First-principles data

amorphous Ga-Zn-O with Ga:Zn = 2:1, Ga atom (bonded to 4 O at 1.82 to 1.88 Å) (the higher in coupling of 2 such), defect-free, quenched sample 8 by LAK on r2SCAN geometries (remark: such values missed their lab check; a learned potential made the glass; the sign means little, as η is near 1) -> quadrupole coupling C_Q of ⁷¹Ga -13.5 MHz
amorphous In-Ga-O with In:Ga = 1:5, Ga atom (bonded to 5 O; 2.95 Å from the defect) at interstitial H (charge -1; as a hydroxyl; nearest metals Ga at 2.5 Å, In at 2.7 Å, Ga at 2.7 Å, Ga at 2.9 Å and Ga at 2.9 Å) by HSE06 on r2SCAN geometries (remark: such values missed their lab check; a learned potential made the glass; metals trap two of the electrons, and in HSE06 such forms are almost never as stable as charge +1) -> quadrupole coupling C_Q of ⁷¹Ga -10.0 MHz
amorphous In-Ga-Zn oxide (In:Ga:Zn = 1:4:1), Ga atom (bonded to 4 O at 1.83 to 1.87 Å) (the 2nd highest in coupling of 3 such), defect-free, quenched sample 6 by LAK on r2SCAN geometries (remark: such values missed their lab check; a learned potential made the glass) -> quadrupole coupling C_Q of ⁷¹Ga -14.9 MHz
amorphous indium gallium zinc oxide with an atomic ratio of In:Ga:Zn = 3:1:1, Ga atom (bonded to 5 O; to 6 O without the defect; 2.26 Å from the defect) at an O vacancy (charge 0; the missing O was bonded to 1 In and 2 Ga; nearest metals In at 1.4 Å, Ga at 1.8 Å, Ga at 2.3 Å, In at 3.5 Å and In at 3.5 Å) by LAK on r2SCAN geometries (remark: such values missed their lab check; a learned potential made the glass; it may ionize in a larger cell) -> quadrupole coupling C_Q of ⁷¹Ga 19.2 MHz
amorphous indium gallium zinc oxide with an atomic ratio of In:Ga:Zn = 10:1:1, Ga atom (bonded to 5 O; 3.88 Å from the defect) at interstitial H (charge +1; as a hydroxyl; nearest metals Zn at 2.5 Å, In at 2.7 Å, In at 2.8 Å, In at 2.8 Å and In at 3.4 Å) by HSE06 on r2SCAN geometries (remark: such values missed their lab check; a learned potential made the glass) -> quadrupole coupling C_Q of ⁷¹Ga 24.9 MHz
amorphous In-Ga-Zn oxide (In:Ga:Zn = 3:2:1), Ga atom (bonded to 4 O at 1.84 to 1.91 Å), defect-free, quenched sample 6 by LAK on r2SCAN geometries (remark: such values missed their lab check; a learned potential made the glass) -> quadrupole coupling C_Q of ⁷¹Ga 19.0 MHz
amorphous indium gallium zinc oxide with an atomic ratio of In:Ga:Zn = 2:1:3, Ga atom (bonded to 4 O; 3.05 Å from the defect) at interstitial H (charge +1; as a hydroxyl; nearest metals In at 2.7 Å, In at 2.8 Å, Zn at 2.8 Å, Zn at 2.8 Å and Ga at 3.1 Å) by r²SCAN (remark: such values missed their lab check; a learned potential made the glass; includes a lasting rearrangement of the glass; the sign means little, as η is near 1) -> quadrupole coupling C_Q of ⁷¹Ga 12.7 MHz, field-gradient asymmetry η 0.95
amorphous Ga-Zn-O with Ga:Zn = 5:1, Ga atom (bonded to 4 O; 3.46 Å from the defect) at an O vacancy holding one H (charge +1; as H on metal; the missing O was bonded to 3 Ga; nearest metals Ga at 1.7 Å, Ga at 1.8 Å, Ga at 2.6 Å, Ga at 3.3 Å and Ga at 3.4 Å) by LAK on r2SCAN geometries (remark: such values missed their lab check; a learned potential made the glass; includes a lasting rearrangement of the glass) -> quadrupole coupling C_Q of ⁷¹Ga -13.2 MHz
amorphous indium gallium zinc oxide with an atomic ratio of In:Ga:Zn = 1:2:1, Ga atom (with a share of the trapped electrons; neighbours O at 1.87, 1.88 and 1.91 Å; nearest metal Ga at 2.70 Å; 1.58 Å from the defect) at an O vacancy (charge 0; the missing O was bonded to 1 In and 2 Ga; nearest metals Ga at 1.5 Å, Ga at 1.6 Å, In at 2.3 Å, Zn at 2.9 Å and Zn at 2.9 Å) by LAK on r2SCAN geometries (remark: such values missed their lab check; a learned potential made the glass; the sign means little, as η is near 1) -> quadrupole coupling C_Q of ⁷¹Ga -7.9 MHz, field-gradient asymmetry η 0.77
amorphous In-Ga oxide (In:Ga = 1:1), Ga atom (bonded to 4 O; 3.15 Å from the defect) at an O vacancy (charge +2; the missing O was bonded to 2 In and 1 Ga; nearest metals In at 2.1 Å, In at 2.7 Å, Ga at 3.0 Å, Ga at 3.0 Å and Ga at 3.2 Å) by HSE06 on r2SCAN geometries (remark: such values missed their lab check; a learned potential made the glass; includes a lasting rearrangement of the glass) -> quadrupole coupling C_Q of ⁷¹Ga 13.5 MHz
amorphous Ga2O3, Ga atom (bonded to 5 O; 3.07 Å from the defect) at an O vacancy (charge +2; the missing O was bonded to 3 Ga; nearest metals Ga at 2.4 Å, Ga at 2.5 Å, Ga at 2.7 Å, Ga at 3.1 Å and Ga at 3.7 Å) by r²SCAN (remark: such values missed their lab check; a learned potential made the glass; includes a lasting rearrangement of the glass) -> quadrupole coupling C_Q of ⁷¹Ga -28.1 MHz, field-gradient asymmetry η 0.17
amorphous Ga-Zn oxide (Ga:Zn = 1:5), Ga atom (bonded to 4 O; 2.89 Å from the defect) at an O vacancy holding one H (charge +1; as H on metal; the missing O was bonded to 1 Ga and 2 Zn; nearest metals Zn at 1.7 Å, Zn at 1.8 Å, Ga at 2.9 Å, Zn at 3.0 Å and Zn at 3.5 Å) by r²SCAN (remark: such values missed their lab check; a learned potential made the glass) -> quadrupole coupling C_Q of ⁷¹Ga -13.6 MHz, field-gradient asymmetry η 0.68